[harmonic transition-state theory on rev-vdW-DF2] CH3C(C)C(CH2)CH3(a) → CH3C(C)C(CH)CH3(a) + H(a) on the Ru(0001) facet (remark: this method missed its lab check on barriers): log₁₀ of the forward rate constant kf (s⁻¹) at 200 °C = 12.2, log₁₀ of the forward rate constant kf (s⁻¹) at 300 °C = 12.4, log₁₀ of the forward rate constant kf (s⁻¹) at 400 °C = 12.5, log10 kb (s⁻¹ per site, unit coverages) at 300 °C = 6.2
[harmonic transition-state theory on optB88-vdW//rev-vdW-DF2] elementary step MoO(CH3)Cl3* + H* → MoOCl3* + CH4* on Mo(111) (remark: the same calculation in rev-vdW-DF2 missed its lab check on barriers; only an estimate, as no saddle converged; a reactant or product has no intact minimum; further bonds break past the saddle): lg(kf/s⁻¹) at 200 °C, site-normalised, unit coverages = 10.1, lg(kf/s⁻¹) at 300 °C, site-normalised, unit coverages = 10.8, lg(kf/s⁻¹) at 400 °C, site-normalised, unit coverages = 11.3
[harmonic transition-state theory on RPBE//rev-vdW-DF2] Si-terminated TaSi2(10-12) surface reaction Cp → cyclo[CCHCHCHCH] + H (all species adsorbed): log₁₀ of the forward rate constant kf (s⁻¹) at 200 °C = 5.7, log₁₀ of the forward rate constant kf (s⁻¹) at 300 °C = 7.1, log₁₀ of the forward rate constant kf (s⁻¹) at 400 °C = 8.1, log10 kb (s⁻¹ per site, unit coverages) at 300 °C = 5.4
[harmonic transition-state theory on optB88-vdW//rev-vdW-DF2] the reaction AlCl2* → AlCl* + Cl* on Rh(111) (remark: the same calculation in rev-vdW-DF2 missed its lab check on barriers): log₁₀ of the forward rate constant kf (s⁻¹) at 200 °C = 10.3, log₁₀ of the forward rate constant kf (s⁻¹) at 300 °C = 10.7, log₁₀ of the forward rate constant kf (s⁻¹) at 400 °C = 11.0, log10 kb (s⁻¹ per site, unit coverages) at 300 °C = 9.7
[harmonic transition-state theory on r2SCAN+rVV10//rev-vdW-DF2] loss of hydrogen to the surface, cyclo[CH(SiH)CHCHCHCH]* → cyclo[CH(Si)CHCHCHCH]* + H*, on Si-terminated C54-TiSi2(111) (remark: the same calculation in rev-vdW-DF2 missed its lab check on barriers): log₁₀ of the forward rate constant kf (s⁻¹) at 200 °C = 8.5, log₁₀ of the forward rate constant kf (s⁻¹) at 300 °C = 9.3, log₁₀ of the forward rate constant kf (s⁻¹) at 400 °C = 9.8, log10 kb (s⁻¹ per site, unit coverages) at 300 °C = 11.4
[harmonic transition-state theory on r2SCAN+rVV10//rev-vdW-DF2] breakdown of IrCl(CO) already adsorbed on iridium (111) into IrCl* and CO* (remark: the same calculation in rev-vdW-DF2 missed its lab check on barriers): log₁₀ of the forward rate constant kf (s⁻¹) at 200 °C = 8.5, log₁₀ of the forward rate constant kf (s⁻¹) at 300 °C = 9.4, log₁₀ of the forward rate constant kf (s⁻¹) at 400 °C = 10.0, log10 kb (s⁻¹ per site, unit coverages) at 300 °C = 6.3